We ran HSE06 on PtZrHfSe6 (Cm, no. 8) and found that its calculated energy band gap is 1.2 eV.